Crystal, System, Theory, Remark, Result
amorphous SiO_x network with stoichiometry x = 1.5 (represented by Si44O66), "reaction Si-O + NH3 → Si-NH2 + H-O of one molecule with one Si-O bond, single typical site: bond length 1.63 Å, Si under attack with 4 O neighbors, departing O with 2 Si neighbors and a bond angle of 156°", r²SCAN+rVV10, the glass is a bond-switching model, "calculated gap of the cell at Γ (before the molecule comes) 3.02 eV; calculated gap of the cell at Γ (with the molecule beside it, before it reacts) 3.06 eV; calculated gap of the cell at Γ (at the transition state) 2.96 eV; calculated gap of the cell at Γ (in the product) 2.91 eV"
amorphous hydrogenated silicon carbonitride (a-SiCN:H) containing 21 at.% hydrogen (Si46N32C26H28 model), "reaction Si-H + HBr → Si-Br + H2 of one molecule with one Si-H bond, one 1.49 Å bond chosen for a low-energy saddle point, first coordination shell 1 H + 3 C around the attacked Si and 1 Si around the leaving H", PBE0-D3(BJ) on r²SCAN+rVV10 geometries, the glass is a bond-switching model; this glass's gap and easiest reactions may be those of defects, "calculated gap of the cell at Γ (before the molecule comes) 4.65 eV; calculated gap of the cell at Γ (with the molecule beside it, before it reacts) 4.64 eV; calculated gap of the cell at Γ (at the transition state) 4.31 eV; calculated gap of the cell at Γ (in the product) 4.62 eV"
vitreous InGaZnO4, "reaction In-O + H2S → In-SH + H-O of one molecule with one In-O bond, one representative scissile bond (2.12 Å), attacked In centre bound to 5 O, leaving-group O bound to 4 In at 90°, 99° and 117° to the scissile bond", PBE0-D3(BJ) on r²SCAN+rVV10 geometries, a learned potential made the glass, "calculated gap of the cell at Γ (before the molecule comes) 3.24 eV; calculated gap of the cell at Γ (with the molecule beside it, before it reacts) 3.00 eV"
vitreous La2Hf2O7, "reaction La-O + H2O → La-OH + H-O of one molecule with one La-O bond, at one 2.42 Å bond chosen for a low-lying TS, where the attacked La has 6 O neighbors and the leaving O has 1 Hf and 2 La, at 104° and 131° to the bond", PBE0-D3(BJ) on r²SCAN+rVV10 geometries, a learned potential made the glass; the attacked bond doesn't fully break, calculated gap of the cell at Γ (at the transition state) 6.18 eV; calculated gap of the cell at Γ (in the product) 6.18 eV